Computed values

A Zn atom (neighbours O at 1.94, 1.98 and 2.08 Å; nearest metal In at 2.83 Å; 5.28 Å from the defect) with the most spin in its sphere at an O vacancy holding one H (charge 0; as H on metal; the missing O was bonded to 1 In and 3 Zn; nearest metals Zn at 1.7 Å, Zn at 1.9 Å, Zn at 2.6 Å, In at 2.7 Å and Ga at 3.2 Å) in amorphous InGaZnO4 was studied in r2SCAN (remark: a learned potential made the glass; this form is never the stable one in HSE06), where its net s spin on the atom (in its PAW sphere) equals 0.085 electrons, its net p spin on the atom (in its PAW sphere) equals 0.065 electrons and its net d spin on the atom (in its PAW sphere) equals 0.003 electrons.
Within r2SCAN, a Ga atom (neighbours O at 1.87, 1.91, 2.01 and 2.17 Å; nearest metal Ga at 2.73 Å; 1.85 Å from the defect) with the most spin in its sphere at an O vacancy holding one H (charge 0; as H on metal; the missing O was bonded to 3 Ga and 1 Zn; nearest metals Ga at 1.6 Å, Ga at 1.9 Å, Ga at 2.3 Å, Zn at 2.7 Å and Ga at 3.4 Å) in amorphous gallium zinc oxide with an atomic Ga:Zn ratio of 5:1 (remark: a learned potential made the glass; this form is never the stable one in HSE06) is found to have a net s spin on the atom (in its PAW sphere) of 0.109 electrons, a net p spin on the atom (in its PAW sphere) of 0.101 electrons and a net d spin on the atom (in its PAW sphere) of 0.008 electrons.
Within HSE06 on r2SCAN geometries, a Ga atom (neighbours O at 1.83, 1.86, 1.98 and 2.01 Å; nearest metal Ga at 2.77 Å; 1.79 Å from the defect) at an O vacancy (charge +1; the missing O was bonded to 1 In and 2 Ga; nearest metals Ga at 1.8 Å, Ga at 1.8 Å, In at 2.5 Å, Ga at 3.0 Å and Zn at 3.2 Å) in a-In–Ga–Zn–O with cation ratio In:Ga:Zn = 1:3:2 (remark: a learned potential made the glass; this form is never the stable one in HSE06) is found to have a net s spin on the atom (in its PAW sphere) of 0.037 electrons, a net p spin on the atom (in its PAW sphere) of 0.068 electrons and a net d spin on the atom (in its PAW sphere) of 0.019 electrons.
A Ga atom (neighbours O at 1.84, 1.85, 1.86 and 1.87 Å; nearest metal Ga at 2.93 Å; 2.75 Å from the defect) at interstitial H (charge 0; as H on metal; nearest metals Ga at 1.8 Å, Ga at 2.3 Å, Ga at 2.7 Å, Ga at 3.0 Å and Ga at 3.0 Å) in amorphous-phase Ga2O3 was studied in r2SCAN (remark: a learned potential made the glass; this form is never the stable one in HSE06), where its net s spin on the atom (in its PAW sphere) equals -0.003 electrons, its net p spin on the atom (in its PAW sphere) equals -0.004 electrons and its net d spin on the atom (in its PAW sphere) equals 0.002 electrons.
An O atom (neighbours Zn at 1.89 Å (which has 4 O), Zn at 1.89 Å (3 O), Zn at 1.91 Å (4 O); 3.76 Å from the defect) at an O vacancy (charge +1; the missing O was bonded to 4 Zn; nearest metals Zn at 1.6 Å, Zn at 2.1 Å, Zn at 2.7 Å, Zn at 2.7 Å and Ga at 3.2 Å) in amorphous gallium zinc oxide with an atomic Ga:Zn ratio of 1:5 was studied in HSE06 on r2SCAN geometries (remark: a learned potential made the glass; this form is never the stable one in HSE06), where its net s spin on the atom (in its PAW sphere) equals 0.003 electrons and its net p spin on the atom (in its PAW sphere) equals 0.037 electrons.